First-principles data

alpha′-Ag3In
functional: DFT (PBE)
density of states within about 0.2 eV of the Fermi level: 0.289 states/eV per atom
mean Fermi velocity: 12.68 10⁵ m/s